First-principles data

According to r2SCAN, an O atom (bonded to 1 In and 2 Ga; 3.32 Å from the defect) at interstitial H (charge -1; as a hydroxyl; nearest metals Ga at 2.4 Å, Ga at 2.5 Å, Zn at 2.5 Å, Ga at 2.8 Å and In at 2.8 Å) in InGaZnO₄ quenched into the amorphous state at 3 K ps⁻¹ (remark: such values missed their lab check; a learned potential made the glass; the structure isn't a minimum in HSE06; metals trap two of the electrons, and in HSE06 such forms are almost never as stable as charge +1; includes a lasting rearrangement of the glass) has a ¹⁷O C_Q of 5.08 MHz and a quadrupolar asymmetry parameter ηQ of 0.43.

According to r2SCAN, an O atom (bonded to 1 Ga and 2 Zn at 1.80 to 2.13 Å) in amorphous In-Ga-Zn oxide (In:Ga:Zn = 1:3:6) (defect-free, quenched sample 2) (remark: such values missed their lab check; a learned potential made the glass) has a ¹⁷O C_Q of 3.76 MHz and a quadrupolar asymmetry parameter ηQ of 0.74.

According to r2SCAN, an O atom (bonded to 1 In, 1 Ga and 2 Zn; 3.03 Å from the defect) at an O vacancy (charge +2; the missing O was bonded to 1 Ga and 3 Zn; nearest metals Zn at 2.2 Å, Zn at 2.4 Å, Ga at 2.4 Å, Zn at 2.6 Å and Ga at 3.1 Å) in a-InGaZnO (In:Ga:Zn = 1:1:4) (remark: such values missed their lab check; a learned potential made the glass) has a ¹⁷O C_Q of -1.16 MHz and a quadrupolar asymmetry parameter ηQ of 0.32.

According to r2SCAN with semicore states, an O atom (bonded to 3 In and 1 Ga at 2.11 to 2.22 Å) in amorphous indium-gallium oxide (2:1 In:Ga) (defect-free quenched configuration #2) (remark: such values missed their lab check; a learned potential made the glass) has a ¹⁷O C_Q of -1.96 MHz.

At the r2SCAN level, an O atom (bonded to 2 In, 1 Ga and 1 Zn; 3.92 Å from the defect) at interstitial H (charge -1; as a hydroxyl; nearest metals Zn at 2.4 Å, In at 2.6 Å, Zn at 2.6 Å, In at 2.7 Å and Zn at 2.9 Å) in a-InGaZnO (In:Ga:Zn = 5:1:3) (remark: such values missed their lab check; a learned potential made the glass; it may ionize in a larger cell; metals trap two of the electrons, and in HSE06 such forms are almost never as stable as charge +1; includes a lasting rearrangement of the glass) shows a ¹⁷O C_Q of -1.84 MHz and a quadrupolar asymmetry parameter ηQ of 0.52.

According to LAK on r2SCAN geometries, an O atom (bonded to 3 In and 1 Zn; 3.36 Å from the defect) at an O vacancy (charge +2; the missing O was bonded to 2 In and 2 Zn; nearest metals In at 2.0 Å, Zn at 2.3 Å, Zn at 2.3 Å, In at 3.0 Å and Zn at 3.4 Å) in amorphous In-Ga-Zn oxide (In:Ga:Zn = 3:1:1) (remark: such values missed their lab check; a learned potential made the glass; includes a lasting rearrangement of the glass) has a ¹⁷O C_Q of -2.29 MHz.

According to LAK on r2SCAN geometries, an O atom (bonded to 1 In and 2 Ga; 3.41 Å from the defect) at an O vacancy (charge 0; the missing O was bonded to 3 In; nearest metals In at 1.7 Å, In at 1.9 Å, In at 2.6 Å, Ga at 3.4 Å and Ga at 3.5 Å) in amorphous indium-gallium oxide (1:1 In:Ga) (remark: such values missed their lab check; a learned potential made the glass) has a ¹⁷O C_Q of 4.92 MHz.

At the LAK on r2SCAN geometries level, an O atom (bonded to 1 Ga and 3 Zn; 3.57 Å from the defect) at an O vacancy (charge 0; the missing O was bonded to 4 Zn; nearest metals Zn at 1.4 Å, Zn at 1.9 Å, Zn at 1.9 Å, Ga at 3.3 Å and Zn at 3.5 Å) in amorphous gallium-zinc oxide (1:5 Ga:Zn) (remark: such values missed their lab check; a learned potential made the glass) shows a ¹⁷O C_Q of -2.23 MHz.

At the r2SCAN level, an O atom (bonded to 3 In at 2.09 to 2.11 Å) in amorphous form of In₂O₃ (defect-free quenched configuration #1) (remark: such values missed their lab check; a learned potential made the glass) shows a ¹⁷O C_Q of 5.74 MHz and a quadrupolar asymmetry parameter ηQ of 0.28.

According to HSE06 on r2SCAN geometries, an O atom (bonded to 3 In and 1 Zn; 3.05 Å from the defect) at an O vacancy (charge 0; the missing O was bonded to 3 In; nearest metals In at 1.3 Å, In at 1.9 Å, In at 2.6 Å, In at 3.6 Å and Zn at 3.8 Å) in a-InGaZnO (In:Ga:Zn = 3:1:2) (remark: such values missed their lab check; a learned potential made the glass) has a ¹⁷O C_Q of -1.65 MHz.

According to r2SCAN, an O atom (bonded to 2 In and 1 Ga; 2.96 Å from the defect) at an O vacancy holding one H (charge +1; as H on metal; the missing O was bonded to 3 In and 1 Ga; nearest metals In at 2.0 Å, Ga at 2.0 Å, In at 2.7 Å, In at 3.3 Å and Ga at 3.6 Å) in a-InGaZnO (In:Ga:Zn = 2:1:1) (remark: such values missed their lab check; a learned potential made the glass) has a ¹⁷O C_Q of 4.44 MHz and a quadrupolar asymmetry parameter ηQ of 0.34.

At the HSE06 on r2SCAN geometries level, an O atom (bonded to 3 Ga; 3.23 Å from the defect) at an O vacancy holding one H (charge +1; as H on metal; the missing O was bonded to 2 Ga and 1 Zn; nearest metals Ga at 1.8 Å, Zn at 2.2 Å, Ga at 2.8 Å, Ga at 3.1 Å and Ga at 3.3 Å) in amorphous gallium-zinc oxide (2:1 Ga:Zn) (remark: such values missed their lab check; a learned potential made the glass) shows a ¹⁷O C_Q of 6.13 MHz.